Calculated properties

ScO2 (C2/m) by r²SCAN -> EFG tensor eigenvalue V_zz for Sc 0.90 ×10²¹ V/m², electric field gradient asymmetry η at the scandium nucleus 0.50, magnitude of the Sc quadrupole coupling constant 4.81 MHz, highest Sc NQR frequency 1.00 MHz